DFT results

Crystal; Symmetry; Functional; Result
Be₂Sn₂AsP₃(301̄) surface; C2, monoclinic; r2SCAN+rVV10; surface energy 1.1 J/m²
Na2ZnGeO4; Pc; Boltzmann equation in r2SCAN; "share of the lattice thermal conductivity that is tunnelling between modes at 300 K by the Boltzmann equation in r2SCAN 5.67 %; ratio of the lattice thermal conductivity in r2SCAN at 300 K in the best direction to that in the worst 1.48; lattice thermal conductivity in r2SCAN at 300 K in the worst direction 5.14 W/(m K); mean width of the phonons, as a share of their frequency, in r2SCAN at 300 K 2.3 %; mean lattice thermal conductivity at 300 K by the Boltzmann equation in r2SCAN 6.38 W/(m K)"